SevenNet-0 (machine-learned potential) gives the (101̄0) face of Ni₂In₃ [No. 164] (slab thickness = 11.3 Å) a surface formation energy of 0.91 J/m^2. PW91 gives the (001) face of Mo₂Fe [No. 69] (slab thickness = 12.9 Å) (remark: doubtful: it includes the strain energy of another functional's geometry) a surface formation energy of 3.01 J/m^2. PBE+D3(BJ) predicts that the (112̄0) face of ordered Ga₀.₅Al₀.₅P [No. 156] (slab thickness = 3.9 Å) (remark: doubtful: it includes the strain energy of another functional's geometry) has a surface formation energy of 0.86 J/m^2. revTPSS gives the (100) face of NaBiS₂ [No. 43] (slab thickness = 8.1 Å) (remark: doubtful: it includes the strain energy of another functional's geometry) a surface formation energy of 0.33 J/m^2. DFT (PBE) gives the (112̄0) face of WSi₃C₄ [No. 156] (slab thickness = 7.8 Å) a surface formation energy of 2.29 J/m^2. DFT-LDA predicts that the (11-20) surface of GaAl2PAs2 [P3m1] (7.9 Å film) (remark: doubtful: it includes the strain energy of another functional's geometry) has a surface formation energy of 0.93 J/m^2. r2SCAN meta-GGA predicts that the (100) face of TlSe-type TlInS₂ (slab thickness = 3.9 Å) has a surface formation energy of 0.24 J/m^2. optB88-vdW gives the (0001) face of quartz (SiO₂) [No. 152] (slab thickness = 11.0 Å) (remark: doubtful: it includes the strain energy of another functional's geometry) a surface formation energy of 2.40 J/m^2. In the lab, SiO2 (quartz, P3121) shows a mean surface energy of 0.78 J/m² (powder). r2SCAN meta-GGA predicts that the (101̄0) face of C14 ZrAl₂ (slab thickness = 9.1 Å) has a surface formation energy of 1.80 J/m^2. PET-OMat-S (machine-learned potential) gives the (101̄0) face of CoAl [No. 194] (slab thickness = 7.0 Å) (remark: doubtful: the cells may differ in a second way, such as a distortion that only some of them made, so their differences needn't come from the stated change) a surface formation energy of 1.15 J/m^2. DFT (PBE) predicts that the (100) face of Bi₂Se₃ [No. 62] (slab thickness = 17.5 Å) (remark: doubtful: it includes the strain energy of another functional's geometry) has a surface formation energy of 0.03 J/m^2. PET-OMat-S (machine-learned potential) predicts that the (010) face of NaY₂ScS₄ [No. 12] (slab thickness = 5.8 Å) has a surface formation energy of 0.92 J/m^2.